Computed values

According to r²SCAN, the recoil ejection of Cl from the surface of (2×1)-reconstructed Si(100) surface with each dimer bearing one H and one OH, the latter always on the same side of the row, and then 2.5 × 10¹⁴ cm⁻² of Cl put in place of OH (Cl recoil perpendicular to and away from the surface, site 0.16 Å below the outermost atom, 1 Cl–Si surface bond, cell area 1.18 nm², 0 K) (remark: Bader's method divides the host's own bonds unreliably) has a mean Bader charge ⟨q_Si⟩ of its bonding partners before the recoil of 0.63 e.